Calculations on FeCr2S4 in C2/m with r²SCAN yield a shortest interatomic distance of 2.214 Å.